{"compound": "BaCuGa3", "space_group": "I4mm", "method": "PBEsol", "C33 [GPa]": 90.02, "C44 [GPa]": 45.98, "Poisson's ratio (Voigt–Reuss–Hill average)": 0.266, "isotropic aggregate V_P [km/s]": 4.021, "polycrystalline transverse sound velocity [km/s]": 2.270, "Debye temperature derived from elastic moduli [K]": 274.2}
{"compound": "tetragonal Mo4PtTa5", "space_group": "No. 123", "method": "PBEsol", "C33 [GPa]": 416.7, "C44 [GPa]": 74.62, "Poisson's ratio (Voigt–Reuss–Hill average)": 0.343, "isotropic aggregate V_P [km/s]": 4.919, "polycrystalline transverse sound velocity [km/s]": 2.403, "Debye temperature derived from elastic moduli [K]": 316.4}
{"compound": "tetragonal PdPt4Ru", "space_group": "No. 123", "method": "r2SCAN", "C33 [GPa]": 348.5, "C44 [GPa]": 96.55, "Poisson's ratio (Voigt–Reuss–Hill average)": 0.343, "isotropic aggregate V_P [km/s]": 4.599, "polycrystalline transverse sound velocity [km/s]": 2.249, "Debye temperature derived from elastic moduli [K]": 305.6}
{"compound": "TaRh4Al5", "space_group": "P4/mmm", "method": "PBEsol", "C33 [GPa]": 274.1, "C44 [GPa]": 126.7, "Poisson's ratio (Voigt–Reuss–Hill average)": 0.277, "isotropic aggregate V_P [km/s]": 6.213, "polycrystalline transverse sound velocity [km/s]": 3.449, "Debye temperature derived from elastic moduli [K]": 477.3}
{"compound": "Nb3W2Mo", "space_group": "P4mm", "method": "PBEsol", "C33 [GPa]": 389.4, "C44 [GPa]": 73.75, "Poisson's ratio (Voigt–Reuss–Hill average)": 0.331, "isotropic aggregate V_P [km/s]": 5.387, "polycrystalline transverse sound velocity [km/s]": 2.705, "Debye temperature derived from elastic moduli [K]": 355.4}
{"compound": "tetragonal Nb7Ti", "space_group": "No. 139", "method": "PBEsol", "C33 [GPa]": 241.7, "C44 [GPa]": 14.59, "Poisson's ratio (Voigt–Reuss–Hill average)": 0.427, "isotropic aggregate V_P [km/s]": 4.987, "polycrystalline transverse sound velocity [km/s]": 1.785, "Debye temperature derived from elastic moduli [K]": 233.1}
{"compound": "tetragonal Au4CaPd2", "space_group": "No. 139", "method": "HSE06", "C33 [GPa]": 189.6, "C44 [GPa]": 24.04, "Poisson's ratio (Voigt–Reuss–Hill average)": 0.376, "isotropic aggregate V_P [km/s]": 3.441, "polycrystalline transverse sound velocity [km/s]": 1.532, "Debye temperature derived from elastic moduli [K]": 193.9}
{"compound": "SrCoO6At", "space_group": "P312", "method": "PBEsol", "C33 [GPa]": 112.2, "C44 [GPa]": 41.54, "Poisson's ratio (Voigt–Reuss–Hill average)": 0.298, "isotropic aggregate V_P [km/s]": 5.178, "polycrystalline transverse sound velocity [km/s]": 2.780, "Debye temperature derived from elastic moduli [K]": 384.7}
{"compound": "tetragonal C3Ge5", "space_group": "No. 121", "method": "BEEF-vdW", "C33 [GPa]": 213.7, "C44 [GPa]": 124.0, "largest normal-mode wavenumber at the simulation cell's Brillouin-zone center [cm⁻¹]": 617.8, "Poisson's ratio (Voigt–Reuss–Hill average)": 0.167, "Vickers hardness predicted by an empirical model [GPa]": 15.23, "isotropic aggregate V_P [km/s]": 6.714}
{"compound": "tetragonal Ge2NiPd2Ru", "space_group": "No. 137", "method": "PBEsol", "C33 [GPa]": 302.5, "C44 [GPa]": 32.20, "Poisson's ratio (Voigt–Reuss–Hill average)": 0.395, "isotropic aggregate V_P [km/s]": 4.886, "polycrystalline transverse sound velocity [km/s]": 2.035, "Debye temperature derived from elastic moduli [K]": 283.5}
{"compound": "Sc3Ru2Pt", "space_group": "P4/mmm", "method": "PBEsol", "C33 [GPa]": 258.3, "C44 [GPa]": 57.12, "Poisson's ratio (Voigt–Reuss–Hill average)": 0.324, "isotropic aggregate V_P [km/s]": 5.157, "polycrystalline transverse sound velocity [km/s]": 2.631, "Debye temperature derived from elastic moduli [K]": 346.5}
{"compound": "rhombohedral Cu2InIrSc4", "space_group": "No. 166", "method": "PBEsol", "C33 [GPa]": 197.9, "C44 [GPa]": 38.71, "Poisson's ratio (Voigt–Reuss–Hill average)": 0.320, "isotropic aggregate V_P [km/s]": 4.772, "polycrystalline transverse sound velocity [km/s]": 2.453, "Debye temperature derived from elastic moduli [K]": 313.4}
{"compound": "orthorhombic Ni2P2Yb", "space_group": "No. 69", "method": "PBEsol", "remark": "doubtful: it relaxed to a cell whose proportions differ from the given one's by over 8%", "C33 [GPa]": 264.7, "C44 [GPa]": 100.5, "Poisson's ratio (Voigt–Reuss–Hill average)": 0.264, "isotropic aggregate V_P [km/s]": 5.501, "polycrystalline transverse sound velocity [km/s]": 3.117, "Debye temperature derived from elastic moduli [K]": 434.2}
{"compound": "rhombohedral MgPb3S2Se2", "space_group": "No. 160", "method": "PBEsol", "C33 [GPa]": 90.29, "C44 [GPa]": 43.57, "Poisson's ratio (Voigt–Reuss–Hill average)": 0.286, "isotropic aggregate V_P [km/s]": 3.709, "polycrystalline transverse sound velocity [km/s]": 2.031, "Debye temperature derived from elastic moduli [K]": 230.7}
{"compound": "MgSc2Au4In", "space_group": "R-3m", "method": "PBEsol", "C33 [GPa]": 185.6, "C44 [GPa]": 30.37, "Poisson's ratio (Voigt–Reuss–Hill average)": 0.361, "isotropic aggregate V_P [km/s]": 3.729, "polycrystalline transverse sound velocity [km/s]": 1.737, "Debye temperature derived from elastic moduli [K]": 220.8}
{"compound": "rhombohedral CuRb5Sb2", "space_group": "No. 166", "method": "r2SCAN", "C33 [GPa]": 40.65, "C44 [GPa]": 1.92, "Poisson's ratio (Voigt–Reuss–Hill average)": 0.352, "isotropic aggregate V_P [km/s]": 2.421, "polycrystalline transverse sound velocity [km/s]": 1.156, "Debye temperature derived from elastic moduli [K]": 113.1}
{"compound": "tetragonal Pd4Si4Sr", "space_group": "No. 87", "method": "PBEsol", "C33 [GPa]": 284.5, "C44 [GPa]": 30.19, "Poisson's ratio (Voigt–Reuss–Hill average)": 0.344, "isotropic aggregate V_P [km/s]": 5.177, "polycrystalline transverse sound velocity [km/s]": 2.522, "Debye temperature derived from elastic moduli [K]": 324.6}
{"compound": "hexagonal AlC3Hf2Ta2", "space_group": "No. 194", "method": "PBEsol", "C33 [GPa]": 383.1, "C44 [GPa]": 173.9, "Poisson's ratio (Voigt–Reuss–Hill average)": 0.203}
{"compound": "ZrMo2Ga4", "space_group": "I4/mmm", "method": "PBEsol", "C33 [GPa]": 320.6, "C44 [GPa]": 49.52, "largest normal-mode wavenumber at the simulation cell's Brillouin-zone center [cm⁻¹]": 307.4, "Poisson's ratio (Voigt–Reuss–Hill average)": 0.296, "isotropic aggregate V_P [km/s]": 5.649, "polycrystalline transverse sound velocity [km/s]": 3.039}
{"compound": "CoAuCu4Sn6", "space_group": "P-3m1", "method": "r2SCAN", "C33 [GPa]": 153.2, "C44 [GPa]": 60.18, "Poisson's ratio (Voigt–Reuss–Hill average)": 0.311, "isotropic aggregate V_P [km/s]": 4.130, "polycrystalline transverse sound velocity [km/s]": 2.164, "Debye temperature derived from elastic moduli [K]": 270.8}
{"compound": "tetragonal AgCo5Ti4", "space_group": "No. 123", "method": "PBEsol", "C33 [GPa]": 273.8, "C44 [GPa]": 65.92, "Poisson's ratio (Voigt–Reuss–Hill average)": 0.361, "isotropic aggregate V_P [km/s]": 5.809, "polycrystalline transverse sound velocity [km/s]": 2.707, "Debye temperature derived from elastic moduli [K]": 388.4}
{"compound": "tetragonal AgSnY2", "space_group": "No. 123", "method": "HISS", "C33 [GPa]": 97.05, "C44 [GPa]": 44.06, "Poisson's ratio (Voigt–Reuss–Hill average)": 0.289}
{"compound": "tetragonal CaPd12Sn3", "space_group": "No. 123", "method": "HSE06", "C33 [GPa]": 194.5, "C44 [GPa]": 67.79, "Poisson's ratio (Voigt–Reuss–Hill average)": 0.327}
{"compound": "rhombohedral AsOSc2", "space_group": "No. 166", "method": "PBEsol", "C33 [GPa]": 212.8, "C44 [GPa]": 96.32, "Poisson's ratio (Voigt–Reuss–Hill average)": 0.271}